formula	case	functional	Bader net atomic charge (NAC) of Ni [e]	total Bader charge of the ligands [e]	outward displacement Δz of the nickel atom [angstrom]	shortest bond length between the Ni atom and the surface [angstrom]	number of unbroken bonds between the Ni atom and the surface
NiCl2(10-14)	top Ni atom (originally bonded to 5 Cl) carrying 1 OCH3 (the surface has 1 Cl fewer), 1.44 nm² slab cell	r2SCAN+rVV10	1.15	-0.59	-0.10	2.28	4